Calculated properties

slab model of the orthorhombic Pca21 ZrO2 (100) surface (free-standing, 8 cation layers), polar axis c, with 2 × (O replaced by 2 F) on each face per 26 Å² cell by HSE06 on r2SCAN+rVV10 geometries (remark: not checked against measurements) → surface energy (mean of both faces, relative to the crystal and free HF and H2O at 0 K) -1.11 J/m2, total energy referenced to the monoclinic (P21/c) bulk crystal and isolated HF and H2O at T = 0 K -159.8 meV per cation, polymorph energy of the bulk from which the slab was cut, measured from the monoclinic (P21/c) bulk 62.7 meV per cation, reaction energy relative to the bare film per O replaced by 2 F, consuming HF and releasing H2O (negative if favorable) -1.998 eV, vacuum-level difference ΔE_vac between the two sides (absolute value) 0.00 eV, ionization energy shift with respect to the bare film (referenced to the bulk band edge, average of both faces) 1.71 eV
unsupported (111) nanosheet comprising 3 cationic layers of m-HfO2 (P21/c), in-plane lattice relaxed, with areas as cut, bare by LDA on r2SCAN+rVV10 geometries (remark: not checked against measurements) → surface energy (mean of both faces) 1.48 J/m2, energy difference E − Em (m: bulk monoclinic P21/c phase) 748.3 meV per cation, vacuum-level difference ΔE_vac between the two sides (absolute value) 0.00 eV
slab model of the orthorhombic Pca21 Hf0.5Zr0.5O2 (100) surface (free-standing, 8 cation layers), polar axis c, Hf and Zr in alternate planes, with 2 × (O replaced by 2 F) on each face per 26 Å² cell by r2SCAN on r2SCAN+rVV10 geometries (remark: not checked against measurements) → surface energy (mean of both faces, relative to the crystal and free HF and H2O at 0 K) -1.24 J/m2, total energy referenced to the monoclinic (P21/c) bulk crystal and isolated HF and H2O at T = 0 K -191.7 meV per cation, polymorph energy of the bulk from which the slab was cut, measured from the monoclinic (P21/c) bulk 54.6 meV per cation, reaction energy relative to the bare film per O replaced by 2 F, consuming HF and releasing H2O (negative if favorable) -2.266 eV, electron potential energy in vacuum outside the positive polar surface minus that outside the negative one -0.19 eV